| Formula | Case | Functional | Remark | Result |
|---|---|---|---|---|
| IrF* → Ir* + F* on Si-precovered Ir(111) (16.5 Si/nm²) | 1.03 nm² of surface per periodic cell | harmonic transition-state theory on rev-vdW-DF2 | this method missed its lab check on clean surfaces' barriers; the surface itself rearranges; the layer rearranges into a lower form than its reference; the layer has a lower arrangement that the search missed; counts from the reactant's rearranged layer; the top may be too high, as its layer is in a higher form than the reactant's; the layer is metastable | log10(k_f/s⁻¹) at 200 °C 9.4; log10(k_f/s⁻¹) at 300 °C 9.9; log10(k_f/s⁻¹) at 400 °C 10.3 |
| Mo(acac)3(ads) → Mo(acac)2(ads) + acac(ads) on CH₃-precovered Mo(110) (4.6 CH₃/nm²) | 1.75 nm² cell, acac: acetylacetonate | harmonic transition-state theory on RPBE//rev-vdW-DF2 | may be too fast, as any rise to the separated fragments isn't counted; the reactant is unbound in this method, so this means little | log10(k_f/s⁻¹) at 200 °C -3.7; log10(k_f/s⁻¹) at 300 °C -0.8; log10(k_f/s⁻¹) at 400 °C 1.3 |
| reaction Ru(C2H5)Cp(CO)2* → Ru(CH3CH)Cp(CO)2* + H* on Ru(10-15) precovered with 8.9 O per nm² | 1.69 nm² of surface per periodic cell | harmonic transition-state theory on optB88-vdW//rev-vdW-DF2 | the same calculation in rev-vdW-DF2 missed its lab check on clean surfaces' barriers; the layer rearranges into a higher form than its reference, and a lower one may exist; the layer has a lower arrangement that the search missed; the search may have missed a lower arrangement of the layer; may be too fast, as any rise to the separated fragments isn't counted | log10(k_f/s⁻¹) at 200 °C 4.2; log10(k_f/s⁻¹) at 300 °C 5.7; log10(k_f/s⁻¹) at 400 °C 6.7 |
| reaction Cu(hfac)(cod)* → Cu(cyclo[CCH2CH2CHCHCH2CH2CH])(hfac)* + H* on Al/Cu-terminated θ-CuAl2(101) | cod: 1,5-cyclooctadiene, hfac: hexafluoroacetylacetonate | harmonic transition-state theory on r2SCAN+rVV10//rev-vdW-DF2 | the same calculation in rev-vdW-DF2 missed its lab check on barriers; the surface itself rearranges; it probably has a faster way to split | log10(k_f/s⁻¹) at 200 °C -1.9; log10(k_f/s⁻¹) at 300 °C 0.8; log10(k_f/s⁻¹) at 400 °C 2.7; log10 k_b (s⁻¹ per site, unit coverages) at 300 °C 0.5; log10 of the reactive uptake coefficient per gas-surface collision at T = 300 °C 0.0 |
| elementary step cyclo[CCCHCHCHCH]* + O* -> cyclo[CCCCHCHCH]* + OH* on the Rh(100) surface | - | harmonic transition-state theory on rev-vdW-DF2 | this method missed its lab check on barriers | log10 of the forward rate constant in s⁻¹ at 200 °C, per site at unit coverages 0.9; log10 of the forward rate constant in s⁻¹ at 300 °C, per site at unit coverages 3.0; log10 of the forward rate constant in s⁻¹ at 400 °C, per site at unit coverages 4.4; log10 k_b (s⁻¹ per site, unit coverages) at 300 °C 12.7 |
| the reaction Ni(CH2CHCH2)* → Ni(CH2CHCH)* + H* on Ni(111) | - | harmonic transition-state theory on optB88-vdW//rev-vdW-DF2 | the same calculation in rev-vdW-DF2 missed its lab check on barriers | log10(k_f/s⁻¹) at 200 °C 6.0; log10(k_f/s⁻¹) at 300 °C 7.0; log10(k_f/s⁻¹) at 400 °C 7.8; log10 k_b (s⁻¹ per site, unit coverages) at 300 °C 8.0 |
| the reaction Al(CH3)2Cl* → Al(CH3)2* + Cl* on Al/Ir-terminated IrAl(110) precovered with 15.6 Ir per nm² | 1.02 nm² cell | harmonic transition-state theory on r2SCAN+rVV10//rev-vdW-DF2 | the same calculation in rev-vdW-DF2 missed its lab check on clean surfaces' barriers; a bond is so stretched that an adsorbate may be little more than its pieces; an adsorbed state may be short-lived; it may split as it lands; the barrier may be far too high, as the path may not begin at the reactant's lowest pose; may be too fast, as any rise to the separated fragments isn't counted | log10(k_f/s⁻¹) at 200 °C 6.2; log10(k_f/s⁻¹) at 300 °C 7.4; log10(k_f/s⁻¹) at 400 °C 8.2 |
| reaction Ni(EtCp)2* → Ni(cyclo[C(CHCH3)CHCHCHCH])(EtCp)* + H* on Ni/Si-terminated NiSi(111) precovered with 5.2 Cl per nm² | 1.54 nm² of surface per periodic cell | harmonic transition-state theory on r2SCAN+rVV10//rev-vdW-DF2 | the same calculation in rev-vdW-DF2 missed its lab check on clean surfaces' barriers; the layer rearranges into a higher form than its reference, and a lower one may exist; the search may have missed a lower arrangement of the layer; may be too fast, as any rise to the separated fragments isn't counted | log10(k_f/s⁻¹) at 200 °C 5.4; log10(k_f/s⁻¹) at 300 °C 6.8; log10(k_f/s⁻¹) at 400 °C 7.8 |
| elementary step *Hf(NH)F₃ → *Hf(HF)NF₂ on the Hf/N-terminated (100) surface of HfN | - | harmonic transition-state theory on rev-vdW-DF2 | this method missed its lab check on barriers; probably too high; no saddle, and the path may rise further | log10(k_f/s⁻¹) at 200 °C -18.1; log10(k_f/s⁻¹) at 300 °C -12.5; log10(k_f/s⁻¹) at 400 °C -8.5 |
| reaction NiH(tmeda)Cl* → Ni(tmeda)Cl* + H* on Al-terminated Ni2Al3(10-11) | tmeda: tetramethylethylenediamine | harmonic transition-state theory on RPBE//rev-vdW-DF2 | - | log10(k_f/s⁻¹) at 200 °C 8.8; log10(k_f/s⁻¹) at 300 °C 9.6; log10(k_f/s⁻¹) at 400 °C 10.2; log10 k_b (s⁻¹ per site, unit coverages) at 300 °C 7.8 |
| dissociation of adsorbed SiI₂N(CH₃)₂ into adsorbed N(CH₃)₂ and SiI₂ on the (110) surface of tetragonal MoSi₂, Mo/Si-terminated | - | harmonic transition-state theory on RPBE//rev-vdW-DF2 | an adsorbate has partly split; the barrier may be far too high, as the path may not begin at the reactant's lowest pose | log10(k_f/s⁻¹) at 200 °C -3.4; log10(k_f/s⁻¹) at 300 °C -0.7; log10(k_f/s⁻¹) at 400 °C 1.3 |
| surface reaction between Al(CH₃)₃* and WOF₄* giving Al(CH₃)₃F* and WOF₃* on tungsten (110) | - | harmonic transition-state theory on r2SCAN+rVV10//rev-vdW-DF2 | the same calculation in rev-vdW-DF2 missed its lab check on barriers; further bonds break past the saddle | log10 of the forward rate constant in s⁻¹ at 200 °C, per site at unit coverages 9.0; log10 of the forward rate constant in s⁻¹ at 300 °C, per site at unit coverages 9.7; log10 of the forward rate constant in s⁻¹ at 400 °C, per site at unit coverages 10.1 |
| ZrI₂* → ZrI* + I* step on Al-terminated D0₂₃-ZrAl₃(110) | - | harmonic transition-state theory on r2SCAN+rVV10//rev-vdW-DF2 | the same calculation in rev-vdW-DF2 missed its lab check on barriers | log10(k_f/s⁻¹) at 200 °C 4.6; log10(k_f/s⁻¹) at 300 °C 5.9; log10(k_f/s⁻¹) at 400 °C 6.8; log10 k_b (s⁻¹ per site, unit coverages) at 300 °C 7.2 |
| the reaction CHCHCHCCH* → CHCHCH* + CHC* on Al-terminated NiAl(100) | - | harmonic transition-state theory on rev-vdW-DF2 | this method missed its lab check on barriers | log10(k_f/s⁻¹) at 200 °C -2.1; log10(k_f/s⁻¹) at 300 °C 0.5; log10(k_f/s⁻¹) at 400 °C 2.4; log10 k_b (s⁻¹ per site, unit coverages) at 300 °C -1.2 |
| the reaction CH2NH2* → CH2* + NH2* on Pt(111) | - | harmonic transition-state theory on rev-vdW-DF2 | this method missed its lab check on barriers | log10(k_f/s⁻¹) at 200 °C -4.8; log10(k_f/s⁻¹) at 300 °C -1.4; log10(k_f/s⁻¹) at 400 °C 1.0; log10 k_b (s⁻¹ per site, unit coverages) at 300 °C 2.9 |
| CH₂N(a) → CH₂(a) + N(a) on Ti₅Si₃(0001)-Si/Ti | - | harmonic transition-state theory on r2SCAN+rVV10//rev-vdW-DF2 | the same calculation in rev-vdW-DF2 missed its lab check on barriers; run without spin, with rev-vdW-DF2's change with spin added; the program warned about an electronic state | log10(k_f/s⁻¹) at 200 °C 2.6; log10(k_f/s⁻¹) at 300 °C 4.5; log10(k_f/s⁻¹) at 400 °C 5.8 |
| reaction Si2Cl6* → 2 SiCl3* on Si-terminated PtSi(011) (axes b < a < c) precovered with 3.8 PF3 per nm² | 1.58 nm² of surface per periodic cell | harmonic transition-state theory on rev-vdW-DF2 | this method missed its lab check on clean surfaces' barriers; the layer has a lower arrangement that the search missed; the surface itself rearranges; only an estimate, as no saddle converged; may be too fast, as any rise to the separated fragments isn't counted | log10(k_f/s⁻¹) at 200 °C 0.2; log10(k_f/s⁻¹) at 300 °C 2.1; log10(k_f/s⁻¹) at 400 °C 3.5; log10(reaction probability per collision from the gas) at 300 °C, site blocking by the layer ignored -11.2 |
| reaction Ru(C6H6)(chd)* → Ru(chd)* + C6H6* on Al-terminated RuAl(100) precovered with 22.3 Ru per nm² | 1.61 nm² cell, chd: 1,3-cyclohexadiene | harmonic transition-state theory on rev-vdW-DF2 | this method missed its lab check on clean surfaces' barriers; the surface itself rearranges; an adsorbate's ring lies on the surface, and has nearly left its metal; it may split as it lands; the saddle has no imaginary mode on a rigid slab; the program warned about an electronic state; the search may have missed a lower arrangement of the layer; an earlier saddle may be higher; may be too fast, as any rise to the separated fragments isn't counted | log10(k_f/s⁻¹) at 200 °C 10.1; log10(k_f/s⁻¹) at 300 °C 10.6; log10(k_f/s⁻¹) at 400 °C 10.9 |